Crystal & Space group & System & Theory & Result \\
\hline
W3Al & Pm-3n & on the lattice of V3Al & PET-OMAD-S (machine-learned potential) & longitudinal speed of sound in a polycrystal 6.232 km/s; transverse speed of sound in a polycrystal 3.341 km/s; elastic Debye temperature 467.5 K \\
K2AgCrF6 & Fm-3m & - & DFT (PBEsol) & magnetic moment 0.30 μB per atom \\